First-principles data

[DFT-r2SCAN] MgMoZr2 in P4/mmm, No. 123: volume per atom = 21 A^3/atom
[PET-OMAD-S (machine-learned potential)] InIr5 in P-62m, No. 189: volume per atom = 15 A^3/atom
[r²SCAN+D4] Rb2SCl6 in Fm-3m, No. 225, under uniaxial strain of +1% in the [111] direction: volume per atom = 27 A^3/atom
[DFT-PBEsol] Ru6NbTa3La2 in I4mm, No. 107: volume per atom = 18 A^3/atom